DFT results

1. ordered Cd<sub>0.25</sub>Hg<sub>0.25</sub>Zn<sub>0.5</sub>S in No. 156, +1% (0001) biaxial strain: PBEsol+D3(BJ) theoretical energy band gap 0.84 eV
2. Ti<sub>2</sub>CSn MAX phase, -0.8% (0001) biaxial strain: PBE theoretical energy band gap 0.00 eV